First-principles data

| crystal | space group | case | functional | remark | substitutional energy [eV] |
|---|---|---|---|---|---|
| La2Pt5Zn5 | Pmmm | Fe substituting for Pt (next to 6 Zn), 1 in 10 | r²SCAN | - | 2.0 |
| Cu3N | Pm-3m | Cd substituting for Cu, 1 in 24 | HSE | doubtful: it includes the strain energy of another functional's geometry | 1.3 |
| Ni5GaBi | P4/mmm | tin-on-bismuth substitution, 1 of 4 replaced | GGA-PBEsol | - | -0.7 |
| fluorite-type VH2 | - | molybdenum-on-vanadium substitution, 1 of 16 replaced | GGA-PBEsol | - | 0.9 |
| Sc2Ti2N3 | P-1 | phosphorus-on-nitrogen substitution (next to 3 Sc and 3 Ti), 1 of 15 replaced | DFT-LDA | doubtful: it includes the strain energy of another functional's geometry | 3.8 |
| Ca2Ag4ZnGa3 | C222 | indium-on-gallium substitution (4-fold site), 1 of 9 replaced | BEEF-vdW | doubtful: it includes the strain energy of another functional's geometry | 0.1 |
| antiperovskite Sm3AlC | - | silicon-on-aluminum substitution, 1 of 8 replaced | GGA-PBEsol | - | -0.7 |
| Bi2CuO4 | P4/ncc | Se substituting for O, 1 in 16 | r²SCAN | not the ground state | 3.0 |
| Tl3TaS4 | I-43m | molybdenum-on-tantalum substitution, 1 of 4 replaced | DFT-LDA | doubtful: it includes the strain energy of another functional's geometry | 2.1 |
| TaNbSn4 | I4/mcm | lead-on-tin substitution, 1 of 16 replaced | PBEsol+SOC | doubtful: it includes the strain energy of another functional's geometry | 0.6 |
| SrCa6Mg2 | P4/mmm | lanthanum-on-calcium substitution (site 2 of 3), 1 of 24 replaced | optPBE-vdW | doubtful: it includes the strain energy of another functional's geometry | 0.3 |
| AgCu2PS4 | I-42m | Cd substituting for Cu, 1 in 8 | r²SCAN | - | 1.1 |